crystal, space group, case, method, remark, result
Ba1 Ca1 O6 Sr1 Te1, "Cm, no. 8", -, SevenNet-0 (machine-learned potential), -, atomic volume 15.0 Å3/atom
Ag1 Al2 Ba1 Ge1, "I4mm, no. 107", -, DFT-HSE06, -, computed E_g 0.00 eV
Y2SiSe, P4/mmm, -, DFT-PBEsol, without LO-TO splitting, maximum zone-center phonon frequency (no LO-TO splitting) 286 cm-1
Na2AgCl3, I4/mmm, -, mBEEF, -, atomic volume 22.1 Å3/atom
S1 Y2, "P6_3mc, no. 186", -, DFT-r2SCAN, -, atomic volume 26.1 Å3/atom
At1 Mg2 P1, "I-42d, no. 122", -, DFT-PBEsol, without LO-TO splitting, maximum zone-center phonon frequency (no LO-TO splitting) 424 cm-1
ordered Ge0.25Si0.75, "Cmcm, no. 63", -1.5% biaxial strain in the (001) plane, DFT-r2SCAN, -, atomic volume 20.2 Å3/atom
L12 Ni3Co, -, -, MEAM (force field), -, atomic volume 11.0 Å3/atom
Ga1 O4 Ta1, "Cmmm, no. 65", -, SG4, without LO-TO splitting, maximum zone-center phonon frequency (no LO-TO splitting) 817 cm-1
Ca1 Ru2 Sb2, "I4/mmm, no. 139", -, PET-OMat-S (machine-learned potential), -, elastic modulus C44 23.02 GPa; Poisson's ratio from the Hill-averaged bulk and shear moduli 0.320; longitudinal acoustic velocity (polycrystalline average) 4.208 km/s; aggregate shear-wave velocity V_S 2.166 km/s; Debye temperature from elastic wave velocities 256.8 K
Hg1 S3 Se1 Zn3, "P3m1, no. 156", -, PET-OMAD-S (machine-learned potential), -, Voigt–Reuss–Hill shear modulus 26.07 GPa; VRH-averaged elastic modulus E 69.21 GPa; elastic modulus C11 100.2 GPa; elastic modulus C12 51.05 GPa; elastic modulus C13 43.86 GPa; elastic modulus C33 126.2 GPa
Mg1 S1 Se1 Zn1, "P4/mmm, no. 123", -, WC, -, atomic volume 18.3 Å3/atom
Mg1 O6 Pb2 Ru1, "C2/m, no. 12", -, DFT-r2SCAN, doubtful, E_form -1.52 eV per atom
Au2 In2 S1 Se3, "Pm, no. 6", -, HLE17, -, CBM effective mass 0.39 m_e
CaTi2Au3, P4/mmm, -, SevenNet-0 (machine-learned potential), without LO-TO splitting, maximum zone-center phonon frequency (no LO-TO splitting) 204 cm-1
beta1-Cu3Al, -, -1% uniaxial strain along [001], DFT-HSE06, "doubtful: the k-mesh, or the interpolation on it, may be too coarse", E(ε) − E(0) 0.001 meV atom⁻¹; uniaxial stress (tension positive) -0.319 GPa